Computed values

| crystal | space group | method | remark | highest phonon wavenumber at q = 0 (without LO–TO splitting) [cm-1] |
|---|---|---|---|---|
| CaY2Zn2 | P4/mbm | PET-OMAD-S (machine-learned potential) | without LO-TO splitting | 176 |
| SrCoSi | P4/nmm, No. 129 | DFT-PBEsol | without LO-TO splitting | 399 |